First-principles data

stannite-type Cu2HgSnTe4, +0.75% (001) biaxial strain by DFT-LDA -> total energy per atom referenced to zero strain 0.534 meV per atom, ⟨σ∥⟩ (tension positive) 0.440 GPa
TaWMo4 (Cmmm) by DFT (PBEsol) -> DOS near EF (about ±0.2 eV) 0.489 states/eV per atom
CaAg3Au2 (Imm2) by r2SCAN-L -> E_f -0.30 eV/atom
Nb2S (P4/nmm), [110] axis strained uniaxially by +2% by PBEsol+DMFT -> largest lasting magnetic moment of any d shell in the paramagnetic regime 0.085 Bohr magnetons, maximum short-time (τ = 0) d-shell moment 1.712 Bohr magnetons, quasiparticle mass renormalisation 1.112
Ti3Zn2Cd (Cmmm), in the Ti3Zn2Ga lattice by r2SCAN meta-GGA -> net magnetic moment μ 0.44 μ_B/atom
MgHg2ZnSe4 (P-42m) by r2SCAN meta-GGA -> crystal density 6.232 g cm⁻³, mean nearest-neighbour distance 2.533 Å, cell parameter a 6.001 Å, c-axis length 5.969 Å, average distance from the Hg site to its 4 nearest neighbors 2.669 Å
Ni7Cu (Fm-3m), in the Pd7Cu lattice by HSE06 hybrid DFT (remark: without LO-TO splitting) -> highest Γ-point phonon frequency 147 1/cm
α-ThSi2-type LaSi2 by HSE06 hybrid DFT -> cell volume per atom 21.7 Å^3/atom
RuIr3O8 (R-3) by HSE06 hybrid DFT -> calculated energy band gap 0.00 eV
ordered CuGaSe1.5Te0.5 (C2) by SCAN (remark: doubtful: it includes the strain energy of another functional's geometry) -> E_f -0.44 eV/atom
ZrSb2 (I4/mcm) by DFT (PBEsol) -> DOS near EF (about ±0.2 eV) 0.184 states/eV per atom, direction-averaged ωp 1.533 eV, basal-plane Drude plasma energy ħω_p 1.467 eV, product of resistivity and electron mean free path, averaged over directions 93.18 10⁻¹⁶ Ω m², ab-plane ρ × λ 103.8 10⁻¹⁶ Ω m²
CdIn2SiO6 (R3) by WC -> cell volume per atom 11.5 Å^3/atom
ordered NaVBr2.5Cl0.5 (Amm2) by DFT (PBEsol) (remark: not the ground state; doubtful: two programs disagree under PBEsol) -> cell volume per atom 27.9 Å^3/atom
ordered Ta0.75Nb0.25NiGa (P-43m) by DFT (PBEsol) -> cell volume per atom 15.3 Å^3/atom
Mg4TaNbN6 (Cm), +2.4% biaxial strain in the (100) plane by r2SCAN meta-GGA -> cell volume per atom 13.5 Å^3/atom
ordered Mg0.2Cd0.8O (I-4), -2.25% axial strain along [001] at fixed cross-section by PBEsol0+SOC -> calculated energy band gap 2.26 eV